Calculated properties

r²SCAN molecular dynamics gives the recoil ejection of NH2 from the surface of AlN(0001) with NH2 on three in four of the top Al atoms and NH3 on the rest (recoil: 5.31 eV to whole NH2, direction: outward normal, surface attachment: 1 N-Al bond, depth of group's N below highest atom: 0.57 Å, cell: 1.00 nm², temperature: 0 K, one trajectory) a maximum retarding force on the recoiling NH2 fragment of 2.55 eV/Å, a Δz of NH2 at F_max of 0.44 angstrom, an ejection angle from the surface normal as the NH2 clears the surface of 13 °, a lateral kinetic energy of NH2 as it clears the surface of 0.03 eV, an internal kinetic energy E_kin,int of NH2 on clearing the surface of 0.03 eV and a lattice kinetic energy as the departing NH2 clears the slab of 0.27 eV.